DFT results

Experimentally, unstrained GaP (F-43m) has a hole mass of 0.5 m_e (mean value).
Q: What does PBEsol give for zinc-blende GaP (-0.8% biaxial strain in the (001) plane)?
A: The harmonic mean of the directional hole effective masses is 0.210 m_0, the strain energy is 1.267 meV per atom and the ⟨σ_∥⟩ (tension positive) is -1.167 GPa.

Q: What does AM05 give for GaBPSb [P3m1]?
A: The harmonic mean of the directional hole effective masses is 0.233 m_0.

When ZnTe (F-43m) is measured, the hole mass is 0.6 m_e (300 K).
Q: What does PBEsol+D3(BJ) give for sphalerite ZnTe?
A: The harmonic mean of the directional hole effective masses is 0.193 m_0.

Task: estimate the TASK result for RbLaS2 [R-3m] (on the lattice of KLaS2) (remark: doubtful).
Answer: harmonic mean of the directional hole effective masses 1.297 m_0

Q: What does PBEsol give for perovskite KMgF3 [Pm-3m] (remark: doubtful)?
A: The harmonic mean of the directional hole effective masses is 2.450 m_0.

Measurements on GeTe (R3m) find a hole mass of 0.3 m_e (2e+20 carriers per cm³, density-of-states).
Q: What does PW91 give for rhombohedral GeTe (-2% biaxial strain in the (0001) plane)?
A: The harmonic mean of the directional hole effective masses is 0.190 m_0, the strain energy is 6.469 meV per atom and the ⟨σ_∥⟩ (tension positive) is -1.854 GPa.

In the lab, unstrained BAs (cubic, F-43m) shows a Young's modulus of 388 GPa (single crystal). In the lab, unstrained BAs (zincblende, F-43m) shows a shear modulus of 128 GPa (single crystal, averaged).
Task: estimate the PBEsol result for cubic BAs (+2.4% biaxial strain in the (001) plane).
Answer: harmonic mean of the directional hole effective masses 0.214 m_0, G_Hill 120.7 GPa, VRH Young's modulus 272.1 GPa, strain energy 14.35 meV per atom and ⟨σ_∥⟩ (tension positive) 6.831 GPa

Q: What does LDA give for ZrO2 [P42/nmc] (remark: doubtful)?
A: The harmonic mean of the directional hole effective masses is 1.843 m_0.